protolytic ligand substitution of RhCl3(g) with (CH3)2NNH2(g) that produces Rh(CH3N(CH3)NH)Cl2(g) and releases HCl(g) / ωB97M-V//ωB97X-D3(BJ) (remark: this method missed its lab check on transition metals' reaction enthalpies; a ground state's spin is unsure) / molar reaction enthalpy Δ_rH at T = 298 K: -110.2 kJ mol⁻¹ / molar Gibbs energy change on reaction at 100 °C and a pressure of 1 bar: -96.4 kJ mol⁻¹ / molar Gibbs energy change on reaction at 200 °C and a pressure of 1 bar: -92.8 kJ mol⁻¹ / molar Gibbs energy change on reaction at 300 °C and a pressure of 1 bar: -89.3 kJ mol⁻¹ / molar Gibbs energy change on reaction at 400 °C and a pressure of 1 bar: -86.0 kJ mol⁻¹
wurtzite AlN (space group P63mc), Ge on Al's site next to Ti on Al's site, charge -1, spin 1/2, about Cs symmetry, nucleus: Al with 4 N at 1.88 to 1.90 Å, 3.05 Å from the atom with the most spin, mean of 2 alike / DD-PBE0 on HSE06 geometries / e²qQ/h of ²⁷Al: 2.33 MHz / Voronoi spin population of the atom: 0.007 electrons
clean P-terminated Si(001)-(2×1), neutral Pb atom on Si's site, 2.36 nm² slab cell / r2SCAN+rVV10 / average bond distance ⟨r⟩ to the surrounding host atoms for Pb in the second atomic plane: 2.67 Å / mean Pb–host bond length in the third atomic layer (between the dimer rows): 2.62 Å / mean Pb–host bond length in the fourth atomic layer (between the dimer rows): 2.61 Å / mean Pb–host bond length at a layer-4 site under a dimer row: 2.54 Å / average bond length between a Pb atom in the sixth atomic layer and its host neighbors: 2.57 Å / mean Pb–host bond distance at a ninth-layer site: 2.57 Å
beta-Ga2O3 (space group C2/m, #12), Li-Si pair (LiGa–SiGa), charge +1, spin 1, on the Ga site with 4 O at a mean 1.84 Å and the Ga site with 4 O at a mean 1.84 Å, about C1 symmetry, nucleus: Ga with 4 O at 1.82 to 1.90 Å, 3.52 Å from the atom with the most spin / hybrid DFT (HSE06) (remark: the isotropic part lacks core polarization) / principal value of A(⁶⁹Ga) closest to zero: -38.7 MHz / gallium-69 hyperfine parameter along the principal axis of second-strongest coupling: -40.3 MHz / gallium-69 hyperfine parameter along the principal axis of strongest coupling: -41.2 MHz
MgO, Ni-on-Mg substitution (NiMg), total spin moment of 1 μB in the +1 charge state and 2 μB in the 0 charge state / DFT (r2SCAN) (remark: from an extrapolated curve; such values missed their lab check) / relaxation energy in charge state +1, from the equilibrium geometry of charge state 0: 1.13 eV / S (q = +1, from the q = 0 geometry): 17
near-interface C interstitial in nitrided SiO2/4H-SiC on the polar faces, 0.6 Å into the amorphous SiO2 from interface 2, the C face, (000-1), of 4H-SiC against nitrided SiO2, bonded to 1 C + 3 Si at charge +2, bonded to 1 C + 2 Si at charge -4, Fermi level at the VBM of 4H-SiC, against graphite / hybrid DFT (HSE06) (remark: one site in one model; includes a wider rearrangement of the stack; not checked against measurements) / E^f (q = 0): 2.22 eV
amorphous oxide of In and Zn in the atomic ratio 1:2, O atom (bonded to 2 In and 2 Zn; 2.43 Å from the defect) at interstitial H (charge -1; as H on metal; nearest metals Zn at 1.6 Å, In at 1.8 Å, Zn at 2.4 Å, Zn at 2.9 Å and Zn at 3.1 Å) / HSE06 on r2SCAN geometries (remark: such values missed their lab check; a learned potential made the glass; usually not the lowest form at this charge) / ¹⁷O quadrupolar coupling constant C_Q: -2.62 MHz
zinc-blende InP (space group F-43m), N on P's site next to a vacancy of P, charge +3, atom: N with 4 In at 2.16 to 2.29 Å, part of the defect / r2SCAN ΔSCF (remark: such values missed their lab check; one k-point can split like atoms by about 0.3 eV) / N 1s core-level binding energy shift relative to substitutional N on the P site in charge state 0: 0.78 eV / initial-state N 1s binding-energy shift with respect to the N_P defect with charge 0: 0.79 eV / N 1s XPS shift due to final-state effects (referenced to nitrogen substituting for phosphorus in the 0 charge state): -0.01 eV
the gas-phase reaction Mo(PF3)6 → Mo(PF3)5 + PF3 / ωB97M-V//PBE0-D3(BJ) (remark: this method missed its lab check) / reaction free energy at 700 K and 1 bar: 28 kJ mol⁻¹
MgO2Zn (space group Pmc21, #26), Re-on-Mg substitution (ReMg), alloy with an ordered atomic arrangement / hybrid DFT (HSE06) (remark: spin-orbit coupling matters here, and is left out; less sure for a partly filled d or f shell; a charge may not be stable; the host's gap may be too narrow) / (2+/+) level relative to the valence band maximum: 3.17 eV / (2+/+) level's depth below the conduction band minimum: 0.69 eV / (+/0) level relative to the valence band maximum: 3.24 eV / (+/0) level's depth below the conduction band minimum: 0.63 eV
gaseous AlMe(OEt), name: ethoxo(methyl)aluminium / binary-encounter-Bethe (BEB) theory on G0W0 levels//ωB97X-D3(BJ) (remark: not checked against measurements) / electron energy at the ionization cross section maximum: 70 eV
one He atom on free-standing graphene with a trivacancy / HSE06-D3(BJ) on r2SCAN+rVV10 geometries (remark: r2SCAN+rVV10 missed its lab check on the few such cases measured; assumes that the spin changes freely; partly strain, at r2SCAN+rVV10's lattice constant) / permeation barrier height E(TS) − E(physisorbed): 1.36 eV
hexagonal La2O3 (space group P-3m1), Ge on La's site next to interstitial H, charge +1, spin 1/2, about Cs symmetry, nucleus: La with 7 O at 2.34 to 2.68 Å, 3.46 Å from the atom with the most spin, mean of 2 alike / hybrid DFT (HSE06) (remark: this charge is never the stable one) / Voronoi spin population of the atom: 0.005 electrons / N_d↑ − N_d↓ in the atom's PAW sphere: 0.002 electrons / f-orbital spin population in the atom's PAW sphere: 0.001 electrons
amorphous oxide of In and Zn in the atomic ratio 5:1, In atom (bonded to 6 O at 2.09 to 2.43 Å), pristine structure from quench run 4 / LAK on r2SCAN geometries (remark: such values missed their lab check, which had only other elements; a learned potential made the glass) / ¹¹⁵In C_Q: 102 MHz
elementary step HCOOH* → HCOO* + H* on F-covered Ru(0001) with 11.8 preadsorbed F atoms per nm², simulation cell of 1.02 nm² in the surface plane / rev-vdW-DF2 / length of the breaking O-H bond in the transition state: 1.37 Å / modulus of the imaginary harmonic frequency of the transition structure on a rigid slab: 955 cm⁻¹ / q_ads(TS), net Bader charge: -0.15 e / ZPVE correction to the forward barrier height: -0.18 eV
hydroxylated m-HfO2(-111) surface (OH coverage: 2.3 nm⁻² terminal, 2.3 nm⁻² bridging), band of the bend of OH bonded to two Hf (the 3rd highest in wavenumber of 4 such; one mode per cell) at the reacting site after the step O-H* + O-Hf(OH)3* → (O)2Hf(OH)2* + H2O (earlier: HfCl4 binds at O-H and loses Cl as HCl, then H2O replaces the grafted group's Cl with OH, releasing HCl (three times)), lateral cell size 1.3 nm² / r2SCAN+rVV10 (remark: the product may have lower forms) / relative contribution of the named vibration to the band: 74 %
GaN, P-P pair (PN–PN), charge +1, spin 1/2, about Cs symmetry, nucleus: Ga with 3 N at 1.92 to 1.93 Å and 1 P at 2.23 Å, 2.23 Å from the atom with the most spin, mean of 2 alike / hybrid DFT (HSE06) (remark: this charge is never the stable one; the isotropic part lacks core polarization) / ⁶⁹Ga isotropic hyperfine coupling: -27.6 MHz / dipolar hyperfine coupling T(⁶⁹Ga) (A∥ = A_iso + 2T): -1.25 MHz
complexation equilibrium [Zn(H2O)6]²⁺ + C7H4O3²⁻ ⇌ [Zn(C7H4O3)(H2O)4] + 2 H2O in water, ligand, in any protonation state: salicylate / LC-ωPBE-D3(BJ)/SMD//B3LYP-D4 with no outer waters (remark: the same calculation in ωB97M-V/SMD missed its lab check; the method's mean absolute error on like measurements is 10.4 log units) / log₁₀ K_bind (25 °C): 18.7
the first transition state in the aqueous oxidation of the Si-Ge bond of SiH2-Ge on an edge of a ten-atom cage cut from silicon and capped with H, as on a (100) face, with Si elsewhere (a cluster model of SiGe) by H2O2, 3 further explicit waters, etchant at 1 mol/L, multistep oxidation; at this point: Si-O forms and 2 H transfers / B3LYP-D4/C-PCM / Si–Ge_LG distance (LG: leaving group): 2.543 Å / imag. freq. (abs. value): 498 cm⁻¹ / incipient Si–O bond length: 1.949 Å / ∠(forming bond, bond to LG): 169 deg
reaction IrF6* + B* → IrF5* + BF* on Ir(211) precovered with 3.7 B per nm², simulation cell of 1.09 nm² in the surface plane / rev-vdW-DF2 (remark: this method missed its lab check on clean surfaces' barriers; the barrier may be too high, as the path starts above the reactants' lowest state; the clean surface's value is doubtful; it binds differently on the clean surface) / difference in gas-referenced transition-state energy between the covered and clean surfaces (covered − clean): -0.47 eV
Se2W, primary W recoil, 2H polytype, 6-fold Se-coordinated, 150-atom supercell at 0 K, r2SCAN+rVV10 lattice constants, recoil along [1 -0.71 -0.29 -0.73], 24° from the nearest bond direction, impact parameter 1.0 Å to the Se atom 2.3 Å ahead, single trajectory at a 27.1 eV recoil / DFT (r2SCAN) (remark: not checked against measurements) / excess energy of the relaxed damaged cell over the undamaged cell: 8.57 eV
Sr/Mo co-substituted Pca2₁ ZrO2 (Sr on 6.25% of cation sites, Mo on 6.25% of cation sites), no applied stress, one quasirandom Zr28Sr2Mo2O64 supercell, single-domain homogeneous reversal by way of the T phase (P4_2/nmc) / r2SCAN+rVV10 / mean anion displacement relative to the cations: 0.535 Å / effective charge of an anion over its travel: -1.99 e
adsorbed Sn5 cluster on the basal plane of monolayer 1T-HfS2, minimum-energy configuration found, non-reacted with the surface / rev-vdW-DF2 (remark: the same calculation in r2SCAN+rVV10 missed its lab check; the program warned about an electronic state) / E_bind per atom, free-atom reference (positive = stable): 2.68 eV
amorphous Ga-Zn oxide (Ga:Zn = 5:1), interstitial H (charge 0; with a neutral H atom or a hole on O) / LAK on r2SCAN geometries (remark: not checked against measurements; a learned potential made the glass; such forms are almost never the stable ones) / average overall EPR linewidth (standard deviation) from In, Ga and H hyperfine interactions for 6 sites: 21.2 mT / rms width of the whole ESR spectrum from In, Ga and H hyperfine splittings (smallest of 6 sites): 19.7 mT / standard deviation σ of the entire electron paramagnetic resonance spectrum due to indium, gallium and hydrogen hyperfine splittings, largest of 6 sites: 22.7 mT / 1σ scatter over 6 sites in the square root of the second central moment of the full ESR spectrum from In, Ga and H hyperfine splittings: 1.0 mT